Computed values

At the r2SCAN level, Ba₃NiON₂ (#123) shows an rms displacement of Ba along c at 298 K of 0.095 angstrom, a root-mean-square displacement of barium perpendicular to the c axis at 298 K of 0.101 angstrom, an rms displacement of Ni along c at 298 K of 0.091 angstrom, a root-mean-square displacement of nickel perpendicular to the c axis at 298 K of 0.090 angstrom, an rms displacement of O along c at 298 K of 0.109 angstrom and a root-mean-square displacement of oxygen perpendicular to the c axis at 298 K of 0.142 angstrom.
At the HSE06 + SOC level, electrons in BaPdS₂ (#63) shows a thermopower at 900 K for a doping level of 1e+18 cm⁻³ of -616 μV/K, a thermopower at 900 K for a doping level of 1e+19 cm⁻³ of -429 μV/K, a thermopower at 900 K for a doping level of 1e+20 cm⁻³ of -254 μV/K and a thermopower at 900 K for a doping level of 1e+21 cm⁻³ of -129 μV/K.
According to r2SCAN, ScTaO₄ (#30) (evaluated at temperature T = 300 K) has a cutoff frequency for 50% of the phonon heat transport of 67 cm^-1 and a cutoff frequency for 90% of the phonon heat transport of 212 cm^-1.
According to r2SCAN, D019 WCo3 (P63/mmc) has a square root of the per-axis mean-square displacement (MSD) of W at 298 K of 0.053 angstrom and a square root of the per-axis mean-square displacement (MSD) of Co at 298 K of 0.057 angstrom.